Crystal & Space group & System & Theory & Zero-frequency dielectric constant ε(0) given to AMSET & Effective polar optical phonon energy ħω_po [meV] \\
\hline
Cu2ZnSiTe2Se2 & C2 & temperature: 600, bands: hse06, carriers: electrons, doping: 19 & phonons at Γ and the response to a field (r²SCAN) & 11.8 & 27 \\